Cu2Ba2STeSe [Cm]; vdW-DF-cx (remark: doubtful); orientationally averaged effective hole mass (harmonic average) 0.541 m_e
VRhPtZn intermetallic [I-4m2]; HSE (remark: doubtful); ω_max(Γ) of the simulation cell 270.4 cm^-1
Ca3PBr3 [Pm-3m]; GGA-PBEsol; volume 27.9 Å3/atom
Sc2MoO6 [I-42m]; TM; theoretical band-gap energy 3.11 eV
SnRb2BrI3 [Immm], lattice fixed to that of Cs2SnBrI3; HSE; theoretical band-gap energy 1.40 eV
BaMgAu2Zn2 [P-3m1], on the lattice of BaMgAu2Al2; HSE; DOS near EF (about ±0.2 eV) 0.408 states/eV per atom
SnHfSSe3 [Cm]; rVV10 (remark: doubtful: it relaxed to a cell whose proportions differ from the given one's by over 8%); formation energy per atom -0.88 eV/atom
SrCaAuAl intermetallic [Amm2]; HSE; theoretical band-gap energy 0.00 eV
InGaAlAs3 (indium gallium aluminum arsenide) [P3m1]; DFT-LDA; formation energy per atom -0.31 eV/atom
Ti2NbAu intermetallic [Fm-3m]; optB86b-vdW; DOS near EF (about ±0.2 eV) 0.662 states/eV per atom; Fermi-surface average of vF 2.861 10⁵ m/s
thallium lead triiodide [I4/mcm]; HSE; formation energy per atom -0.76 eV/atom
MgIn2P2 [P63/mmc]; r²SCAN; formation energy per atom -0.42 eV/atom
KRb2TeH [P4/mmm]; SG4; C13 6.88 GPa; C33 30.76 GPa; C44 10.97 GPa; polycrystalline Poisson's ratio ν (Hill average) 0.201; aggregate compressional wave velocity VP 2.922 km s⁻¹; vt (polycrystal) 1.787 km s⁻¹
Ti2NiAu intermetallic [P4mm], biaxially strained by -2.4% in the (100) plane; r²SCAN; lattice constant c 5.880 angstrom; volumetric mass density 9.834 g/cm³; average nearest-neighbour interatomic distance 2.610 angstrom; shortest Ti–X distance (X in the first shell) 2.528 angstrom; longest Ti–neighbour distance in the first coordination sphere 3.266 angstrom; strain component in the direction normal to (100) 3.174 %
Ag2Na4Rb2S3O [Pm]; GGA-PBEsol (remark: doubtful: it relaxed to a cell whose proportions differ from the given one's by over 8%); average electron effective mass 0.53 m_e
NaLiBe2As2 (sodium lithium beryllium arsenide) [P-3m1]; PET-OMAD-S (machine-learned potential); incompressibility 50 GPa
ZrCoSi2 (zirconium cobalt silicide) [R-3m]; PET-OMat-S (machine-learned potential); volume 14.6 Å3/atom
wurtzite magnesium selenide [P6_3mc], uniaxial [1-100] strain of +2.25%; r2SCAN+D3(BJ); theoretical minimum direct energy gap 3.293 eV [expt.: unstrained MgSe (zinc blende, F-43m): band gap 4.05 eV (300 K)]
Sc2Cu2STe3 [C2], biaxially strained by +1% in the (100) plane; DFT-LDA; E_strain 1.362 meV per atom; average of the two in-plane principal stresses (tension taken as positive) 0.990 GPa
Ca2IrAgC (calcium iridium silver carbide) [P4/mmm]; GGA-PBEsol; C33 430.2 GPa; C44 25.40 GPa; polycrystalline Poisson's ratio ν (Hill average) 0.272; aggregate compressional wave velocity VP 4.635 km s⁻¹; vt (polycrystal) 2.596 km s⁻¹; Debye temperature derived from elastic moduli 319.0 K
MgBePH [P3m1]; r²SCAN; volume 12.1 Å3/atom
TaMn4Os intermetallic [F-43m]; r²SCAN; DOS near EF (about ±0.2 eV) 0.875 states/eV per atom
CaZrBi2 [R-3m]; HSE; formation energy per atom -0.70 eV/atom
MgTaSb [P4/nmm], on the lattice of MgHfSb; MS-B86bl; theoretical band-gap energy 0.00 eV